Calculated properties

Compound; Space group; Theory; Calculated bandgap [eV]
VAgRb₂Cl₆; I4/m; DFT-HSE06; 3.0